Simulation summary

[CCSD(T)//ωB97X-D3(BJ)] gas-phase electron-impact dissociative ionization e + TiClI → TiCl⁺ + I + 2e (remark: not checked against measurements): thermochemical onset at 0 K = 10.69 eV
[CCSD(T)//ωB97X-D3(BJ)] gas-phase dissociative ionization e⁻ + tBu → Me2C=CH2 + H⁺ + 2 e⁻, parent molecule: tert-butyl radical (remark: not checked against measurements): thermochemical onset at 0 K = 15.08 eV
[B2GP-PLYP-D3(BJ)//ωB97X-D3(BJ)] gas-phase dissociative ionization e⁻ + Me2NNH2 → (CH3)2NNH + H⁺ + 2 e⁻, parent molecule: 1,1-dimethylhydrazine (remark: this method's mean absolute error is over its lab check's limit): thermochemical onset at 0 K = 16.87 eV
[CCSD(T)//ωB97X-D3(BJ)] the gas-phase dissociative electron attachment e⁻ + GeCl2(NH2)2 → GeCl(NH2)2 + Cl⁻ (remark: not checked against measurements): thermochemical onset at 0 K = 0.63 eV